Calculated properties

Ru3CoAl6 (space group P3m1, trigonal)
functional: DFT (PBE)
average DOS within approximately ±0.4 eV of the Fermi level: 0.563 states/eV per atom

Hf4CN3 (space group R-3m)
functional: DFT (PBEsol)
average DOS within approximately ±0.4 eV of the Fermi level: 0.236 states/eV per atom

HfTiGa4 (space group I-4m2), neutral Hf-on-Ga antisite (next to 6 Ga, 2 Hf and 4 Ti), 24-atom cell
functional: r2SCAN+SOC
average DOS within approximately ±0.4 eV of the Fermi level: 0.404 states/eV per atom

Pt2AgZn (space group Pmmm, orthorhombic), +1% biaxial strain in the (100) plane, {100} in the parent tetragonal cell
functional: DFT (PBEsol)
average DOS within approximately ±0.4 eV of the Fermi level: 0.384 states/eV per atom

ordered Sn0.25Si1.25Ge0.5C (space group P3m1, trigonal), arsenic on the carbon site (site 4 of 4), 1 out of 12
functional: TPSS
average DOS within approximately ±0.4 eV of the Fermi level: 0.169 states/eV per atom

PdNiGe (space group P4/nmm, tetragonal), cobalt on the nickel site, 12.5% Co-doped
functional: optB88-vdW
average DOS within approximately ±0.4 eV of the Fermi level: 0.234 states/eV per atom

TiTaNb2C4 (space group P4mm), neutral Ti vacancy, 32-atom cell
functional: DFT (r2SCAN)
average DOS within approximately ±0.4 eV of the Fermi level: 0.268 states/eV per atom

ordered In0.2Al0.8 (space group I4/mmm, tetragonal)
functional: DFT (r2SCAN)
remark: doubtful: the k-mesh, or the interpolation on it, may be too coarse
average DOS within approximately ±0.4 eV of the Fermi level: 0.412 states/eV per atom

Si4Ge3C (space group P-43m, cubic)
functional: GFN1-xTB (tight binding)
average DOS within approximately ±0.4 eV of the Fermi level: 0.169 states/eV per atom
mixing enthalpy with respect to F-43m SiC and F-43m SiGe: 138.4 meV atom⁻¹

ordered Sn0.2Ge0.8 (space group Imm2, orthorhombic), arsenic on the germanium site (site 5 of 5), 12.5% As-doped
functional: DFT (PBEsol)
average DOS within approximately ±0.4 eV of the Fermi level: 0.202 states/eV per atom

Ge2SbGaTe5 (space group P3m1, trigonal), bromine on the tellurium site (next to 6 Ge), 20% Br-doped
functional: DFT (LDA)
remark: doubtful: the average over energy may be far from the value at the Fermi level itself, and can even change the other way
average DOS within approximately ±0.4 eV of the Fermi level: 0.239 states/eV per atom

Zr3NbN4 (space group Pm-3m, cubic)
functional: DFT (PBE)
average DOS within approximately ±0.4 eV of the Fermi level: 0.410 states/eV per atom
mixing enthalpy with respect to Fm-3m ZrN and Fm-3m NbN: 6.155 meV atom⁻¹